DFT results

1. wurtzite aluminum nitride: a fit to the RPA's screening (on r²SCAN's bands) inverse screening radius 1.38 Å⁻¹
2. cadmium germanium nitride in #122: a fit to the RPA's screening (on r²SCAN's bands) inverse screening radius 1.42 Å⁻¹
3. CsK2Au3Bi2 in R-3m: a fit to the RPA's screening (on r²SCAN's bands) inverse screening radius 1.14 Å⁻¹
4. Al₅In₂P₇ in #143: a fit to the RPA's screening (on r²SCAN's bands) inverse screening radius 1.20 Å⁻¹
5. Na3Al(BO3)2 in P-3m1: a fit to the RPA's screening (on r²SCAN's bands) inverse screening radius 1.41 Å⁻¹
6. magnesium thioaluminate in #74: a fit to the RPA's screening (on r²SCAN's bands) inverse screening radius 1.28 Å⁻¹
7. GeS₃Tl₂ in #2: a fit to the RPA's screening (on r²SCAN's bands) inverse screening radius 1.20 Å⁻¹
8. NaPZn in #129: a fit to the RPA's screening (on r²SCAN's bands) inverse screening radius 1.20 Å⁻¹
9. AtBaH in #129: a fit to the RPA's screening (on r²SCAN's bands) inverse screening radius 1.19 Å⁻¹
10. MgZnSe2 in I-42d: a fit to the RPA's screening (on r²SCAN's bands) inverse screening radius 1.17 Å⁻¹
11. germylrubidium in #11: a fit to the RPA's screening (on r²SCAN's bands) inverse screening radius 1.12 Å⁻¹
12. Li₂O₂Zn in #43: a fit to the RPA's screening (on r²SCAN's bands) inverse screening radius 1.37 Å⁻¹
13. Fr3InCl6 in R-3c: a fit to the RPA's screening (on r²SCAN's bands) inverse screening radius 1.21 Å⁻¹
14. Hg3Te2I2 in I213: a fit to the RPA's screening (on r²SCAN's bands) inverse screening radius 1.14 Å⁻¹
15. Ca₃Cl₃Sb in #221: a fit to the RPA's screening (on r²SCAN's bands) inverse screening radius 1.18 Å⁻¹
16. F₂IKRb in #139: a fit to the RPA's screening (on r²SCAN's bands) inverse screening radius 1.28 Å⁻¹